DFT results

Crystal & Space group & System & Method & Remark & Result \\
\hline
Rh$_3$Cr(311) & Pm-3m & thickness t = 5.6 Å & DFT-PBEsol & - & ⟨d$_{NN}$⟩ 2.522 Å; slab thickness between the outermost nuclei 4.381 Å; minimum distance between any two atoms 2.473 Å \\
NbTi(110) & Pm-3m & thickness t = 13.7 Å & DFT-r2SCAN & - & ⟨d$_{NN}$⟩ 2.742 Å; slab thickness between the outermost nuclei 11.40 Å; minimum distance between any two atoms 2.672 Å \\
RhW(101) & P4/mmm & thickness t = 4.5 Å & DFT-r2SCAN & - & ⟨d$_{NN}$⟩ 2.564 Å; slab thickness between the outermost nuclei 2.264 Å; minimum distance between any two atoms 2.546 Å \\
Au$_3$Pd$_4$Sc(100) & I4/mmm & thickness t = 10.2 Å & DFT-r2SCAN & - & ⟨d$_{NN}$⟩ 2.758 Å; slab thickness between the outermost nuclei 8.294 Å; minimum distance between any two atoms 2.689 Å \\
Ga$_2$LaGe$_2$(11-20) & P-3m1 & thickness t = 4.4 Å & DFT-r2SCAN & - & ⟨d$_{NN}$⟩ 2.618 Å; slab thickness between the outermost nuclei 2.510 Å; minimum distance between any two atoms 2.501 Å \\
Co$_3$Mo(100) & Pmmn & thickness t = 8.0 Å & DFT-r2SCAN & doubtful & ⟨d$_{NN}$⟩ 2.447 Å; slab thickness between the outermost nuclei 6.180 Å; minimum distance between any two atoms 2.426 Å \\
In$_3$PAs$_2$(100) & Imm2 & thickness t = 8.5 Å & DFT-r2SCAN & - & ⟨d$_{NN}$⟩ 2.566 Å; slab thickness between the outermost nuclei 7.020 Å; minimum distance between any two atoms 2.522 Å \\
Ni$_4$Pt$_5$Co$_4$(100) & I4/m & thickness t = 9.4 Å & DFT-r2SCAN & - & ⟨d$_{NN}$⟩ 2.495 Å; slab thickness between the outermost nuclei 8.919 Å; minimum distance between any two atoms 2.403 Å \\
Ti3MoCo2 & P4/mmm & (101) surface, 11.4 Å film & DFT-r2SCAN & - & ⟨d$_{NN}$⟩ 2.495 Å; slab thickness between the outermost nuclei 10.23 Å; minimum distance between any two atoms 2.346 Å \\
AlAgSe$_2$(11-20) & P3m1 & thickness t = 5.6 Å & DFT-HSE06 & - & ⟨d$_{NN}$⟩ 2.424 Å; slab thickness between the outermost nuclei 4.270 Å; minimum distance between any two atoms 2.341 Å \\
BiAu$_2$Sr$_2$(110) & Cmmm & thickness t = 9.0 Å & DFT-r2SCAN & - & ⟨d$_{NN}$⟩ 2.993 Å; slab thickness between the outermost nuclei 7.278 Å; minimum distance between any two atoms 2.718 Å \\
Fe3Co2Ni & P3m1 & (11-20) surface, 3.7 Å film & DFT-PBEsol & not the ground state & ⟨d$_{NN}$⟩ 2.327 Å; slab thickness between the outermost nuclei 2.538 Å; minimum distance between any two atoms 2.216 Å \\
Sn$_4$NiPd$_2$(10-11) & R-3m & thickness t = 14.4 Å & DFT-r2SCAN & - & ⟨d$_{NN}$⟩ 2.626 Å; slab thickness between the outermost nuclei 12.82 Å; minimum distance between any two atoms 2.543 Å \\
VNbO4 & C2/c & (110) surface, 8.8 Å film & DFT-HSE06 & - & ⟨d$_{NN}$⟩ 1.913 Å; slab thickness between the outermost nuclei 8.300 Å; minimum distance between any two atoms 1.857 Å \\
Al$_3$PdZr$_2$(10-10) & P6$_3$/mmc & thickness t = 4.6 Å & DFT-r2SCAN & - & ⟨d$_{NN}$⟩ 2.722 Å; slab thickness between the outermost nuclei 3.237 Å; minimum distance between any two atoms 2.575 Å \\
YSbS$_3$(010) & P2$_1$/m & thickness t = 6.1 Å & DFT-HSE06 & - & ⟨d$_{NN}$⟩ 2.502 Å; slab thickness between the outermost nuclei 7.400 Å; minimum distance between any two atoms 2.388 Å \\
HfTiTe4 & Imma & (110) surface, 8.3 Å film & DFT-r2SCAN & - & ⟨d$_{NN}$⟩ 2.744 Å; slab thickness between the outermost nuclei 6.247 Å; minimum distance between any two atoms 2.669 Å \\
IrNiSi & F-43m & (110) surface, 11.5 Å film & DFT-r2SCAN & - & ⟨d$_{NN}$⟩ 2.336 Å; slab thickness between the outermost nuclei 9.613 Å; minimum distance between any two atoms 2.314 Å \\
Ga$_4$ZnAs$_4$S(11-20) & R3m & thickness t = 4.0 Å & DFT-HSE06 & - & ⟨d$_{NN}$⟩ 2.352 Å; slab thickness between the outermost nuclei 2.569 Å; minimum distance between any two atoms 2.259 Å \\
In3GaTe4 & R-3m & (11-20) surface, 6.4 Å film & DFT-r2SCAN & - & ⟨d$_{NN}$⟩ 2.846 Å; slab thickness between the outermost nuclei 5.295 Å; minimum distance between any two atoms 2.455 Å \\
Al$_4$Ni$_2$Co$_3$Ru$_3$(100) & P2/m & thickness t = 18.2 Å & DFT-PBEsol & - & ⟨d$_{NN}$⟩ 2.446 Å; slab thickness between the outermost nuclei 16.50 Å; minimum distance between any two atoms 2.359 Å \\
Cr & Im-3m & (311) surface, 11.5 Å film & DFT-r2SCAN & - & ⟨d$_{NN}$⟩ 2.330 Å; slab thickness between the outermost nuclei 10.64 Å; minimum distance between any two atoms 2.132 Å \\
SrTe3 & P-421m & (100) surface, 15.5 Å film & DFT-PBEsol & - & ⟨d$_{NN}$⟩ 3.061 Å; slab thickness between the outermost nuclei 15.38 Å; minimum distance between any two atoms 2.934 Å \\
Sc$_3$As$_2$(010) & Pnma & thickness t = 3.9 Å & DFT-r2SCAN & - & ⟨d$_{NN}$⟩ 2.652 Å; slab thickness between the outermost nuclei 2.490 Å; minimum distance between any two atoms 2.629 Å \\
ordered Ta$_{0.5}$Nb$_{0.5}$N(100) & Imm2 & thickness t = 7.2 Å & DFT-PBEsol & - & ⟨d$_{NN}$⟩ 2.097 Å; slab thickness between the outermost nuclei 5.757 Å; minimum distance between any two atoms 1.978 Å \\
ZrY$_2$As$_3$(110) & I4/mmm & thickness t = 11.2 Å & DFT-r2SCAN & - & ⟨d$_{NN}$⟩ 2.758 Å; slab thickness between the outermost nuclei 8.868 Å; minimum distance between any two atoms 2.594 Å \\
PbPdF$_6$(11-20) & R-3m & thickness t = 7.3 Å & DFT-HSE06 & - & ⟨d$_{NN}$⟩ 1.987 Å; slab thickness between the outermost nuclei 6.323 Å; minimum distance between any two atoms 1.870 Å \\
Co$_4$ZrGe$_6$(001) & I-42m & thickness t = 8.5 Å & DFT-r2SCAN & - & ⟨d$_{NN}$⟩ 2.345 Å; slab thickness between the outermost nuclei 8.070 Å; minimum distance between any two atoms 2.264 Å \\
Sc3RhGa3Si2 & P-62m & (10-10) surface, 5.7 Å film & DFT-r2SCAN & - & ⟨d$_{NN}$⟩ 2.579 Å; slab thickness between the outermost nuclei 4.442 Å; minimum distance between any two atoms 2.509 Å \\
SnTeS$_4$ & Pmn2$_1$ & sheet, 4L & r2SCAN+D3(BJ) & - & ⟨d$_{NN}$⟩ 2.594 Å \\
AuPdSb$_2$(10-10) & P-3m1 & thickness t = 7.4 Å & DFT-r2SCAN & - & ⟨d$_{NN}$⟩ 2.711 Å; slab thickness between the outermost nuclei 5.872 Å; minimum distance between any two atoms 2.669 Å \\
CsCl-type FeSi(110) & - & thickness t = 13.5 Å & DFT-r2SCAN & - & ⟨d$_{NN}$⟩ 2.328 Å; slab thickness between the outermost nuclei 11.69 Å; minimum distance between any two atoms 2.296 Å \\